Simulation summary

- interstitial Al in amorphous Ru37Ta37N26, inserted into the largest voids, then relaxed, average over sites: DFT-r2SCAN (remark: not checked against measurements; a learned potential made the glass) dissolution energy relative to bulk Al 0.01 eV
- CH3N(CH)CHCHN(CH2)CH2 adsorption on Ni-terminated δ-Ni2Si(100), axes ordered b < a < c: optB88-vdW//rev-vdW-DF2 (remark: the same calculation in rev-vdW-DF2 missed its lab check) formation energy E_f with respect to gaseous CH4, NH3 and H2 6.66 eV
- reaction Ir(EtCp)(chd)* → Ir(cyclo[C(CHCH3)CHCHCHCH])(chd)* + H* on Ir(111) precovered with 1.2 (EtCp) per nm², 1.61 nm² cell, chd: 1,3-cyclohexadiene: rev-vdW-DF2 C-H bond length in the transition state (breaking bond) 1.47 angstrom, magnitude of the imaginary frequency at the transition state in the rigid-slab approximation 838 cm-1, net Bader charge of the adsorbate at the transition state 0.11 e, ZPE correction to the forward barrier -0.08 eV
- amorphous In-Zn-O with In:Zn = 1:5, Zn atom (bonded to 4 O; 3.43 Å from the defect) at an O vacancy holding one H (charge -1; as H on metal; the missing O was bonded to 3 In; nearest metals In at 2.1 Å, In at 2.1 Å, In at 2.3 Å, In at 3.5 Å and Zn at 3.5 Å): LAK on r²SCAN geometries (remark: such values missed their lab check; a learned potential made the glass; it may ionize in a larger cell; metals trap two of the electrons, and in HSE06 such forms are almost never as stable as charge +1) ⁶⁷Zn C_Q 29.7 MHz
- gas-phase reaction SnMe(NMe2)3 + H2O → SnMe(NMe2)2(OH) + HNMe2: ωB97M(2)//PBE0-D3(BJ) (remark: not checked against measurements) ΔH_298K for the reaction -27.9 kJ mol⁻¹
- NH2/NH-terminated β-Si3N4(0001) (6.0 NH2/nm², 6.0 NH/nm²), etch step (*N)2(*NH)SiF + NH3(g) → (*N)2SiF(NH2)···*NH2 (NH3 adding across the Si-N back bond (to *NH)), 1.50 nm² slab model: transition-state theory on rev-vdW-DF2//r²SCAN+rVV10 (remark: r2SCAN+rVV10 missed its lab check on barriers; a higher saddle may lie on the way) log10 of the rate of passage through the TS in s⁻¹ per free site from the gas-phase reactant at 1 Torr and 25 °C -28.8, log10 of the rate of passage through the TS in s⁻¹ per free site from the gas-phase reactant at 1 Torr and 250 °C -15.6, log10 of the rate of passage through the TS in s⁻¹ per free site from the gas-phase reactant at 1 Torr and 600 °C -8.4, log10 k (k in s⁻¹, reaction from the adsorbed state, 25 °C) -24.3, log10 k (k in s⁻¹, reaction from the adsorbed state, 250 °C) -9.4, log10 k (k in s⁻¹, reaction from the adsorbed state, 600 °C) -1.4
- aqueous Si(NH2)3-CH2SiH3 + HF2⁻ reaction (Si–C cleavage, SiCN cluster model), associative pathway, 3 additional explicit waters, etchant concentration 1 mol/L: r²SCAN-D4/SMD//B3LYP-D4 (remark: this method missed its lab check; the change with temperature is unreliable; probably overstates the barrier, as another protonated group would leave first) log10 of the per-bond transition state theory rate in s⁻¹ at 80 °C in 1 M etchant -4.3
- Ga_B defect in a freestanding h-BN monolayer: rev-vdW-DF2 (remark: the conduction band edge is a weakly bound state; such values missed their lab check) (0/−1) acceptor level below the conduction band 0.84 eV